1. the gas-phase reaction MoO2(acac)2 + cyclo[NHSiH2NHSiH2] → MoO2(NHSiH2NHSiH2OC(CH3)(CHC(O)(CH3)))(acac), second reactant: a molecular model of a silazane ring of two Si; surface modeled: silicon nitride; acac: acetylacetonate: r²SCAN-D4//ωB97X-D3(BJ) (ωB97X-V for some structures) (remark: not checked against measurements; another of the model's groups binds in the highest saddle, which may lie too low; a structure keeps a stray imaginary mode; part of the path wasn't followed, so the barrier may be higher) ΔH‡ (298 K, singlet path, vs. separated reactants) 20.9 kJ/mol
2. gas-phase silylation Ni(dmap)2 + Si2H6 → Ni(SiH3)(dmap) + SiH3OCH(CH2N(CH3)2)(CH3), dmap: 1-dimethylamino-2-propoxide: r²SCAN-D4//ωB97X-D3(BJ) (remark: not checked against measurements; the saddle lies below the separated products; spin-contaminated) ΔH‡ (298 K, singlet path, vs. separated reactants) 60.7 kJ/mol
3. protolytic elimination of HF from NbF5 + CH3CH2OH to form Nb(CH3CH2O)F4 in the gas phase: ωB97M-V//ωB97X-D3(BJ) (remark: this method missed its lab check on activation energies; the saddle lies below the separated products) ΔH‡ (298 K, singlet path, vs. separated reactants) -8.6 kJ/mol
4. Ir(EtCp)(CO)2 + OH → Ir(cyclo[C(CHCH3)CHCHCHCH])(CO)2 + H2O (gas-phase abstraction): r²SCAN-D4//ωB97X-D3(BJ) (remark: the same calculation in ωB97M-V missed its lab check on activation energies) H(TS) − H(separated reactants) at 298 K on the doublet (S = 1/2) surface -45.0 kJ/mol